1. wurtzite GaN (P63mc), Li on Ga's site next to interstitial Li, charge +1, spin 1, about Cs symmetry, nucleus: Ga with 4 N at 1.92 to 1.94 Å, 1.94 Å from the atom with the most spin, mean of 2 alike: PBEsol on HSE06 geometries (remark: the isotropic part lacks core polarization) isotropic hyperfine parameter a(⁶⁹Ga) -35.3 MHz, Ga-69 dipolar hyperfine constant A_dip (A∥ = A_iso + 2A_dip) 1.07 MHz
2. beta-gallium(III) oxide (C2/m), N_O-Zn_Ga, charge +3, spin 1/2, on the Ga site with 4 O at a mean 1.84 Å and the O site with 3 Ga at a mean 1.91 Å, about Cs symmetry, nucleus: Ga with 4 O at 1.78 to 1.97 Å, 2.64 Å from the atom with the most spin, mean of 2 alike: PBEsol on HSE06 geometries (remark: the isotropic part lacks core polarization) isotropic hyperfine parameter a(⁶⁹Ga) 111 MHz, Ga-69 dipolar hyperfine constant A_dip (A∥ = A_iso + 2A_dip) 7.07 MHz